First-principles data

* rhombohedral VTaC2 [R-3m]: PBEsol average volume per atom 9.9 Å³ per atom
* ScAlN2 [P4/mmm]: LDA average volume per atom 9.7 Å³ per atom
* monoclinic PbSi5Ge4C2 [Cm]: PET-MAD-S 1.6 (machine-learned potential) average volume per atom 18.7 Å³ per atom
* cubic Ag4SO [P-43m]: PBE average volume per atom 22.2 Å³ per atom